First-principles data

We ran DFT-r2SCAN on P substituting for Si at the coincidence interface of B20 CoSi(001) with Ti-terminated TiN(111) (one solute atom per 1.15 nm², matched at 6:15 surface cells, rotated by 0°, TiN strained by 1.5% and -2.4%) (remark: not checked against measurements; an idealized interface, with no sites tried inside the TiN; the host has moments that may be an artifact; the interface was relaxed in a higher electronic state) and found that its segregation energy from a substitutional site in bulk CoSi (negative if bound) (most stable site) is -0.94 eV. When Cl substituting for Co at the coincidence interface of B20 CoSi(001) with Ta-terminated WC-type TaN(0001) (substituting on the most compressed Co site, one solute atom per 1.54 nm², matched at 8:21 surface cells, rotated by 0°, TaN strained by -0.5% and -1.5%) is calculated with DFT-r2SCAN (remark: not checked against measurements; an idealized interface, with no sites tried inside the TaN; the host has moments that may be an artifact; the interface was relaxed in a higher electronic state; the solute relaxes over 1 Å off that site), the segregation energy from a substitutional site in bulk CoSi (negative if bound) is -1.58 eV. When S substituting Si at the coincidence heterointerface of B20-structure CoSi(001) with O-terminated α-quartz SiO₂(0001) (one solute atom per 1.54 nm², matched at 8:7 surface cells, rotated by 0°, SiO2 strained by 2.9% and 1.8%) is calculated with DFT-r2SCAN (remark: not checked against measurements; an idealized interface, with no sites tried inside the SiO2; the partner has distorted; the host has moments that may be an artifact; the interface was relaxed in a higher electronic state), the segregation energy from a substitutional site in bulk CoSi (negative if bound) (most stable site) is -2.27 eV.